Computed values

With r²SCAN+SOC, we obtain for electrons in SrSe2 [I4/mcm] (remark: The undoped crystal's own electrons and holes change the coefficient by 10 μV/K or more up to 10¹⁸ per cm³ at 900 K, and the second set's often at heavier doping and lower temperature too. Those values hang on the gap, and on giving electrons and holes the same relaxation time. r2SCAN usually makes a gap too narrow. HSE06 gives these bands a gap of 1.47 eV) a highest power factor over relaxation time (300 K) of 32 ×10¹⁰ W/(m K² s), a highest power factor over relaxation time (600 K) of 95 ×10¹⁰ W/(m K² s) and a highest power factor over relaxation time (900 K) of 150 ×10¹⁰ W/(m K² s).

With r2SCAN, we obtain for Ta2Si [I4/mcm] a plasma energy (a) of 3.3 eV and a plasma energy (c) of 4.1 eV.